Simulation summary

low-density non-crystalline InGaZnO4 (mass density 5.53 g/cm³), Zn atom (neighbours O at 1.88, 1.88, 1.95 and 2.03 Å; nearest metal In at 2.96 Å; 3.88 Å from the defect) at interstitial H (charge +1; as a hydroxyl; nearest metals Zn at 2.4 Å, In at 2.6 Å, In at 2.7 Å, Ga at 2.9 Å and In at 3.4 Å) by HSE06 on r²SCAN geometries (remark: such values missed their lab check; a learned potential made the glass; includes a lasting rearrangement of the glass) => ⁶⁷Zn quadrupole coupling C_Q (eQV_zz/h) 25.1 MHz, asymmetry η_Q of the quadrupole coupling tensor 0.64